First-principles data

| crystal | symmetry | theory | result |
|---|---|---|---|
| monoclinic Ba2Rh2In | C2/c, monoclinic | DFT-r2SCAN | interband contribution to ε2 at 3 eV 14; interband contribution to ε2 at 5 eV 3.2 |
| orthorhombic Sc6NiZn5 | Cmmm, orthorhombic | DFT-r2SCAN | interband contribution to ε2 at 3 eV 11; interband contribution to ε2 at 5 eV 7.7 |
| BaLaTe2 | P63/mmc | r2SCAN+rVV10 | interband contribution to ε2 at 0.5 eV 15; interband contribution to ε2 at 0.75 eV 4.2; interband contribution to ε2 at 1 eV 3.6; interband contribution to ε2 at 1.25 eV 2.8; interband contribution to ε2 at 1.5 eV 2.6; interband contribution to ε2 at 2 eV 1.6 |
| tetragonal Ca2Rh4SnGe3 | P-4m2, tetragonal | DFT-r2SCAN | interband contribution to ε2 at 0.5 eV 86; interband contribution to ε2 at 0.75 eV 49; interband contribution to ε2 at 1 eV 33; interband contribution to ε2 at 1.25 eV 35; interband contribution to ε2 at 1.5 eV 24; interband contribution to ε2 at 2 eV 13 |
| orthorhombic PdIn5 | Pmma, orthorhombic | DFT-r2SCAN | interband contribution to ε2 at 3 eV 8.2; interband contribution to ε2 at 5 eV 3.4 |
| Ti5Zn2Ga5 | C2/m | DFT-r2SCAN | interband contribution to ε2 at 0.5 eV 64; interband contribution to ε2 at 0.75 eV 38; interband contribution to ε2 at 1 eV 32; interband contribution to ε2 at 1.25 eV 29; interband contribution to ε2 at 1.5 eV 26; interband contribution to ε2 at 2 eV 20 |
| hexagonal LaY2Al6 | P6/mmm, hexagonal | DFT-r2SCAN | interband contribution to ε2 at 0.5 eV 17; interband contribution to ε2 at 0.75 eV 27; interband contribution to ε2 at 1 eV 28; interband contribution to ε2 at 1.25 eV 25; interband contribution to ε2 at 1.5 eV 22; interband contribution to ε2 at 2 eV 25 |
| monoclinic Ba2AlBiAs | P21/m, monoclinic | r2SCAN+rVV10 | interband contribution to ε2 at 0.5 eV 1.6; interband contribution to ε2 at 0.75 eV 3.8; interband contribution to ε2 at 1 eV 7.3; interband contribution to ε2 at 1.25 eV 7.2; interband contribution to ε2 at 1.5 eV 5.7; interband contribution to ε2 at 2 eV 6.0 |